r2SCAN+rVV10 run on La2ZrSeS4 in Pbam finished: formation enthalpy = -2.22 eV atom⁻¹
r2SCAN run on Mo3S7I4 in R3 finished: formation enthalpy = -0.51 eV atom⁻¹
PBE run on HfTaAl3C4 in P-6m2 finished: formation enthalpy = -0.36 eV atom⁻¹
r2SCANh run on KInTe2 in I4/mcm finished: formation enthalpy = -0.93 eV atom⁻¹